Calculated properties

[G0W0 from r²SCAN] SnSrN₂ (R3̄m, #166): least direct gap by G0W0 from r2SCAN = 2.08 eV, excess of the least direct gap over the band gap by G0W0 from r2SCAN = 0.00 eV
[G0W0 from r²SCAN] RbAuSe (Cmcm), start: r²SCAN: least direct gap by G0W0 from r2SCAN = 3.69 eV, excess of the least direct gap over the band gap by G0W0 from r2SCAN = 0.30 eV